compound	space group	system	method	remark	surface energy per unit area [J/m2]	expt.
lithium oxide (Li2O)	P42/mnm, No. 136	(101) facet, 10.0 Å thick film	SevenNet-0 (machine-learned potential)	-	0.69	-
BaSc2As2(101) surface	I4/mmm, No. 139	4.2 Å thick film	PET-OMat-S (machine-learned potential)	-	0.67	-
Mg2TaN3	C2/c	(110) surface, 9.9 Å film	HSE06 hybrid DFT	-	1.52	-
BaSrSeTe(11-20) surface	R3m, No. 160	7.0 Å thick film	r2SCAN meta-GGA	-	0.68	-
YAgS2	C2/m	(100) surface, 13.0 Å film	r2SCAN meta-GGA	-	0.40	-
Pd4Ag5(001) surface	I4/mmm, No. 139	7.9 Å thick film	EAM (force field)	-	1.23	-
MgHf2Ir3(101) surface	P4/mmm, No. 123	6.0 Å thick film	DFT (PBEsol)	-	2.49	-
Pt4B(0001) surface	R-3m, No. 166	21.0 Å thick film	MACE-MPA-0 (machine-learned potential)	-	1.23	-
BaIn2Te4(100) surface	I422, No. 97	12.7 Å thick film	DFT-LDA	doubtful: it includes the strain energy of another functional's geometry	0.29	-
Ga5PSb4(010) surface	Imm2, No. 44	10.6 Å thick film	DFT-LDA	doubtful: it includes the strain energy of another functional's geometry	0.69	-
VRh	P4/mmm	(110) surface, 21.0 Å film	r2SCAN+rVV10	-	3.11	-
Zr2TiN2	C2/m	(001) surface, 11.3 Å film	r2SCAN+D3(BJ)	-	2.67	-
Ti4BiN2S(11-20) surface	P-6m2, No. 187	4.8 Å thick film	r2SCAN+SOC	doubtful: it includes the strain energy of another functional's geometry	1.41	-
V7Sn(100) surface	I4/mmm, No. 139	10.6 Å thick film	DFT (PBEsol)	-	2.42	-
La2PdAs(110) surface	Cmcm, No. 63	8.1 Å thick film	DFT (PBEsol)	-	1.13	-
Au4Cu(110) surface	I4/mmm, No. 139	8.1 Å thick film	DFT (PBEsol)	-	1.30	Cu0.2Au0.8 (alloy): mean surface energy 1.14 J/m² (1123 K)
AuAg4In(100) surface	Cmmm, No. 65	4.1 Å thick film	PET-OMat-S (machine-learned potential)	-	0.76	-
Ca2La3Ir2(110) surface	C2/m, No. 12	3.7 Å thick film	vdW-DF2	doubtful: it includes the strain energy of another functional's geometry	0.88	-
CdZn4SSe4(100) surface	I-4m2, No. 119	6.0 Å thick film	DFT-LDA	doubtful: it includes the strain energy of another functional's geometry	0.54	-
In5Sn2Bi4(001) surface	P2/m, No. 10	11.0 Å thick film	DFT (PBEsol)	-	0.38	-
TiIrGe(010) surface	Pnma, No. 62	3.9 Å thick film	DFT (PBEsol)	-	1.90	-
SrAg2Al2(110) surface	P4/nmm, No. 129	4.4 Å thick film	HSE06 hybrid DFT	doubtful: it includes the strain energy of another functional's geometry	0.85	-
HfCuZn(11-20) surface	P-6m2, No. 187	6.4 Å thick film	r2SCAN meta-GGA	-	1.95	-
TiFe2Rh(110) surface	F-43m, No. 216	8.3 Å thick film	r2SCAN meta-GGA	doubtful: it includes the strain energy of another functional's geometry	2.30	-
TaIrSi(110) surface	Pnma, No. 62	6.5 Å thick film	DFT-LDA	doubtful: it includes the strain energy of another functional's geometry	3.33	-
scandium tantalate (ScTaO4)	Pmn21, No. 31	(100) facet, 7.8 Å thick film	rMS-RPBEl	doubtful: it includes the strain energy of another functional's geometry	0.41	-
SrMgAu2Zn2	P-3m1	(11-20) surface, 9.0 Å film	rMS-RPBEl	doubtful: it includes the strain energy of another functional's geometry	0.88	-
CoPt2Al4(0001) surface	R-3m, No. 166	13.5 Å thick film	r2SCAN+rVV10	doubtful: it includes the strain energy of another functional's geometry	1.71	-
NbO	Pm-3m	(110) surface, 3.9 Å film	r2SCAN meta-GGA	-	2.89	-
Bi2SbTe(11-20) surface	R-3m, No. 166	13.8 Å thick film	r2SCAN meta-GGA	doubtful: it includes the strain energy of another functional's geometry	0.21	-
Co2PtNi8(001) surface	C2/m, No. 12	5.4 Å thick film	r2SCAN meta-GGA	-	2.70	-
Sc5Ir4Ga(110) surface	P4/mmm, No. 123	6.8 Å thick film	DFT (PBEsol)	-	1.79	-